We ran r2SCAN on tetragonal Mo2O6Pb (space group P4/mmm) and found that its minimum ħω_p over polarizations is 2.11 eV, its solar absorptance of a flat surface is 49 %, its plasmonic FOM (−Re ε/Im ε) at 633 nm is 0.48, its reflectivity R(λ = 633 nm) is 23 %, its light transmittance τ_v of a layer of thickness 10 nm under daylight illumination is 89 % and its ΔR between polarizations at 633 nm is 40 points.
When half-Heusler MgNiSb is calculated with r2SCAN, the minimum ħω_p over polarizations is 5.88 eV, the solar absorptance of a flat surface is 45 %, the plasmonic FOM (−Re ε/Im ε) at 633 nm is 0.39, the reflectivity R(λ = 633 nm) is 43 %, the light transmittance τ_v of a layer of thickness 10 nm under daylight illumination is 76 % and the ΔR between polarizations at 633 nm is 0 points.
When BaRu2Sb2 (space group I4/mmm) (wavelength: 633, thickness: 10) is calculated with PBEsol, the minimum ħω_p over polarizations is 2.50 eV, the second-largest principal plasma energy ħω_p as a fraction of the largest is 0.67, the reflectivity R(λ = 633 nm) is 49 %, the plasmonic FOM (−Re ε/Im ε) at 633 nm is 0.00, the CIELAB L* is 74 and the colour coordinate a* is 1.
We ran r2SCAN on trigonal iridium oxide (space group P-3m1) and found that its minimum ħω_p over polarizations is 0.68 eV, its solar absorptance of a flat surface is 61 %, its plasmonic FOM (−Re ε/Im ε) at 633 nm is 0.00, its reflectivity R(λ = 633 nm) is 26 % and its light transmittance τ_v of a layer of thickness 10 nm under daylight illumination is 89 %.
We ran PBEsol on tetragonal AuMg2Sn2 (space group P-4m2) (wavelength: 633, thickness: 10) and found that its minimum ħω_p over polarizations is 5.67 eV, its reflectivity R(λ = 633 nm) is 56 %, its plasmonic FOM (−Re ε/Im ε) at 633 nm is 0.35, its CIELAB L* is 79, its colour coordinate a* is 3 and its b* is -5.
When tetragonal Mg2Ru2Y (space group I4/mmm) (wavelength: 633, thickness: 10) is calculated with PBEsol, the minimum ħω_p over polarizations is 3.86 eV, the reflectivity R(λ = 633 nm) is 59 %, the plasmonic FOM (−Re ε/Im ε) at 633 nm is 0.53, the CIELAB L* is 74, the colour coordinate a* is 10 and the b* is 3.
We ran PBEsol on trigonal Pt3Sc2Ti (space group P-3m1) (wavelength: 633, thickness: 10) and found that its minimum ħω_p over polarizations is 4.81 eV, its second-largest principal plasma energy ħω_p as a fraction of the largest is 1, its reflectivity R(λ = 633 nm) is 61 %, its plasmonic FOM (−Re ε/Im ε) at 633 nm is 0.67, its CIELAB L* is 74 and its colour coordinate a* is 9.
When CaMgPd (space group P-62m) (wavelength: 633, thickness: 10) is calculated with r2SCAN, the minimum ħω_p over polarizations is 4.17 eV, the reflectivity R(λ = 633 nm) is 76 %, the plasmonic FOM (−Re ε/Im ε) at 633 nm is 1.63, the CIELAB L* is 87, the colour coordinate a* is -2 and the b* is 14.